Calculated properties

BH2N(CH3)2(a) → BHN(CH3)2(a) + H(a) on the Mo(321) facet by RPBE//rev-vdW-DF2 (remark: not checked against measurements) → reaction energy (each species adsorbed separately) -0.32 eV
Ru(0001) with a terrace F coverage of 4.0 nm⁻², etch step *RuF5 + *F → RuF6(g) (the Ru is an adatom, and takes F from the terrace), simulation cell with a 1.01 nm² cross-section parallel to the surface by r²SCAN+rVV10 (remark: not checked against measurements; the open-shell product is less sure) → reaction energy (to the separated products) 6.40 eV, desorption energy of the gaseous product (from its lowest adsorbed form found) 5.15 eV
amorphous SiO2 with 4.1 OH per nm², carrying the product of O-H* + MoCp2H2 → O-MoH(C5H5)2* + H2, reaction MoH(C5H5)2* + H2 → MoH2(C5H5)2* + H* (with that H on an atom that held the fragment), cell footprint 1.45 nm² by rev-vdW-DF2//r²SCAN+rVV10 (remark: not checked against measurements; a product has no bond to the surface, and might desorb; one patch of a glass that a learned potential made; other bonds change too; the precursor's own reaction is doubtful; the slab has a lower form) → reaction energy (from the separated reactants to the adsorbed products) -0.24 eV
(110) face of silicon in which every outermost atom carries one hydrogen atom, reaction SiH4 → SiH3* + H* (opening one of the surface's Si-Si bonds), cell footprint 1.25 nm² by ωB97M-V//r²SCAN+rVV10 (remark: not checked against measurements) → reaction energy (from the separated reactants to the adsorbed products) 0.80 eV